Calculated properties

Task: estimate the r2SCAN result for ZnBeSi2As4 (space group I-4).
Answer: electronic permittivity by r2SCAN 10.30

Q: What does r2SCAN give for Ti4AgZn (space group P4/mmm)?
A: The bulk modulus is 122 GPa.

Task: estimate the r2SCAN result for a (103) slab of T′-PdLa2O4 (space group I4/mmm) (remark: on (103), next to Pd).
Answer: barrier to splitting adsorbed H2 in r2SCAN 0.28 eV

Q: What does r2SCAN give for SnTi3O8 (space group Cmmm)?
A: The formation energy is -2.9 eV/atom.

Q: What does r2SCAN give for Tb2Ir2Cu (space group Immm)?
A: The volume is 19 Å³/atom.

Q: What does r2SCAN+rVV10 give for BiGdSe3 (space group R3m)?
A: The net magnetic moment is 0.0 μB/atom.

Task: estimate the the study of adsorption in HSE06 (starting from r2SCAN's structures) result for a (110) slab of CuRbO (space group I4/mmm).
Answer: adsorption energy of CO by HSE06 -1.30 eV

Task: estimate the r2SCAN+rVV10 result for CuAg2SbSe4 (space group I-42m).
Answer: net magnetic moment 0.0 μB/atom

Task: estimate the r2SCAN result for Tl2P2S6 (space group Immm).
Answer: net magnetic moment 0.0 μB/atom

Task: estimate the the study of adsorption in HSE06 (starting from r2SCAN's structures) result for a (100) slab of W3In2O12 (space group Pbcn).
Answer: adsorption energy of OH by HSE06 2.40 eV

Q: What does r2SCAN+rVV10 give for La5Sr3Li4O12 (space group Pm)?
A: The calculated band gap is 0.0 eV.

Q: What does RPBE give for a (100) slab of CrZr5Sb2 (space group I4/mcm)?
A: The adsorption energy of whole N2 in RPBE is -2.51 eV.

Task: estimate the r2SCAN, against HSE06's band edges result for interstitial H in Bi7Ta3O18 (space group P1).
Answer: defect's donor level, below the conduction-band bottom 0.80 eV, defect's deepest level, from the nearer band edge 0.80 eV, defect's acceptor level, above the valence-band top 2.87 eV and formation energy of interstitial H⁺ at the valence-band top, from H2 gas -1.59 eV

Task: estimate the r2SCAN result for AuPd5Te (space group P4/mmm).
Answer: volume 17 Å³/atom

Task: estimate the r2SCAN result for a (100) slab of NbLa2O5 (space group C2/m).
Answer: surface energy 1.1 J/m2

Q: What does PET-MAD, on structures that it relaxed and DFT didn't give for a (10-12) slab of HfNi2Sb (space group P63/mmc) (remark: on (10−12), with the saddle 0.29 eV below the gas)?
A: The barrier to splitting gaseous H2 by a learned potential, which relaxed the structures is 0.00 eV.

Q: What does r2SCAN+rVV10, against HSE06's band edges give for a Te vacancy defect (Vac_{Te}) in ordered Cd0.8Zn0.2Te (space group I-4)?
A: The defect's donor level, below the conduction-band bottom is 0.96 eV and the defect's deepest level, from the nearer band edge is 0.72 eV.

Q: What does HSE06+D3 give for ZnCd2Te2Se (space group Cmc21)?
A: The calculated band gap is 1.9 eV.

Task: estimate the r2SCAN result for InNaSb (space group C2/m).
Answer: shear modulus 10 GPa and Young's modulus 26 GPa

Q: What does r2SCAN give for a (210) slab of cubic Laves phase Al2Ca?
A: The surface energy is 1.1 J/m2.

Q: What does r2SCAN give for InRu2Gd2 (space group Immm) (remark: the magnetic order is undecided)?
A: The largest atomic moment is 7.12 μB, the magnetisation is 1.52 T, the size of the spin polarisation at Fermi level is 16 % and the lead of parallel spins over the best other order is 6 meV per magnetic atom.

Task: estimate the r2SCAN+rVV10 result for Sn2Hf (space group P6222).
Answer: shear modulus 66 GPa and Young's modulus 163 GPa

Q: What does HSE06 give for ordered ZnSe0.5S0.5 (space group P-4m2)?
A: The calculated least direct gap is 2.68 eV, the density is 4.67 g/cm³ and the energy above competing phases is 11 meV/atom.

Q: What does r2SCAN+rVV10 give for CoMoC2O4N2H8 (space group P21/c) (remark: the magnetic order is undecided)?
A: The net magnetic moment is 0.2 μB/atom.

Task: estimate the r2SCAN result for Rb2Ba6Sb5HO (space group I4/mcm).
Answer: net magnetic moment 0.0 μB/atom

Q: What does r2SCAN+rVV10 give for Bi3Pt2Te (space group P-3m1)?
A: The calculated band gap is 0.0 eV.

Task: estimate the r2SCAN result for NiEuN (space group P42/mmc).
Answer: volume 16 Å³/atom

Task: estimate the r2SCAN result for RaMn2P2 (space group I4/mmm).
Answer: net magnetic moment 0.0 μB/atom

Task: estimate the r2SCAN result for a (001) slab of PbRh2Ba2 (space group Immm).
Answer: work function 1.6 eV

Q: What does r2SCAN give for the (100) surface of BaPtSi3 (space group I4mm)?
A: The work function is 3.5 eV.

Q: What does r2SCAN+rVV10 give for ZnTbNaSe3 (space group Cmcm)?
A: The shear modulus is 16 GPa and the Young's modulus is 42 GPa.

Task: estimate the r2SCAN result for Ba5Sb2O2 (space group C2/m).
Answer: hole self-trapping energy 0.14 eV and depth of the self-trapped hole's level 0.49 eV